First-principles data

Formula  Symmetry  System  Theory  dNN(N–Te) at q = +1 [Å]  dNN(N–Te) at q = 0 [Å]  dNN(N–Te) at q = -1 [Å]
trigonal Te  No. 152  nitrogen in an interstitial position  r2SCAN+rVV10  1.98  1.99  1.96